Q: What does r2SCAN give for hexagonal CaAuP [P63/mmc]?
A: The width of the middle 80% of the filled Au d states is 3.10 eV.